DFT results

According to r²SCAN, YScZn17 (space group R3m) has an average QTAIM charge of Y of 1.62 e, an average QTAIM charge of Sc of 1.53 e and an average QTAIM charge of Zn of -0.18 e.
At the r²SCAN level, RhMoNb$_2$ (space group P4/mmm, #123) shows an average QTAIM charge of Nb of 0.89 e, an average QTAIM charge of Mo of -0.54 e and an average QTAIM charge of Rh of -1.23 e.
At the r²SCAN level, Sn$_4$Cu$_4$Er$_3$ (space group C2/m, #12) shows an average QTAIM charge of Er of 1.55 e, an average QTAIM charge of Cu of -0.38 e and an average QTAIM charge of Sn of -0.78 e.
According to r2SCAN+rVV10, magnesium nitrate (space group P$\bar{3}$m1, #164) has an average QTAIM charge of Mg of 1.81 e, an average QTAIM charge of N of 0.97 e and an average QTAIM charge of O of -0.62 e.
At the r²SCAN level, Hg$_2$CN$_2$Cl$_2$ (space group P2$_1$/c, #14) shows an average QTAIM charge of Hg of 0.99 e, an average QTAIM charge of C of 1.82 e, an average QTAIM charge of N of -1.33 e and an average QTAIM charge of Cl of -0.57 e.
According to r²SCAN, AsIO5 (space group Cc) has an average QTAIM charge of As of 2.86 e, an average QTAIM charge of I of 2.81 e and an average QTAIM charge of O of -1.13 e.
According to r²SCAN, CaPdAsO6 (space group P312) has an average QTAIM charge of Ca of 1.68 e, an average QTAIM charge of Pd of 1.61 e, an average QTAIM charge of As of 2.87 e and an average QTAIM charge of O of -1.03 e.
According to r²SCAN, Sc4RuPd2In (space group R-3m) has an average QTAIM charge of Sc of 1.53 e, an average QTAIM charge of Ru of -1.90 e, an average QTAIM charge of Pd of -1.60 e and an average QTAIM charge of In of -1.03 e.
At the r²SCAN level, Zr2Zn16In (space group R3m) shows an average QTAIM charge of Zr of 1.43 e, an average QTAIM charge of Zn of -0.17 e and an average QTAIM charge of In of -0.15 e.
At the r2SCAN+rVV10 level, PbLiCsS$_2$ (space group C2/m, #12) shows an average QTAIM charge of Cs of 0.79 e, an average QTAIM charge of Li of 0.88 e, an average QTAIM charge of Pb of 0.87 e and an average QTAIM charge of S of -1.27 e.
According to r²SCAN, IrMg$_6$ (space group Cmcm, #63) has an average QTAIM charge of Ir of -5.88 e.
At the r²SCAN level, Ce2Ac3UN6 (space group C2/m) shows an average QTAIM charge of Ce of 1.77 e, an average QTAIM charge of Ac of 1.59 e, an average QTAIM charge of U of 2.29 e and an average QTAIM charge of N of -1.77 e.
At the r2SCAN+rVV10 level, Ba$_5$P$_4$ (space group Pnma, #62) shows an average QTAIM charge of Ba of 1.27 e and an average QTAIM charge of P of -1.59 e.
According to r2SCAN+rVV10, Sc$_2$CeRb$_3$S$_6$ (space group C2/m, #12) has an average QTAIM charge of Rb of 0.79 e, an average QTAIM charge of Ce of 1.87 e, an average QTAIM charge of Sc of 1.90 e and an average QTAIM charge of S of -1.34 e.
According to r²SCAN, VHgAgO$_4$ (space group C2, #5) has an average QTAIM charge of Ag of 0.72 e, an average QTAIM charge of Hg of 1.16 e, an average QTAIM charge of V of 2.23 e and an average QTAIM charge of O of -1.03 e.
According to r2SCAN+rVV10, Bi$_2$Se$_2$S (space group Pnma, #62) has an average QTAIM charge of Bi of 1.21 e, an average QTAIM charge of Se of -0.75 e and an average QTAIM charge of S of -0.91 e.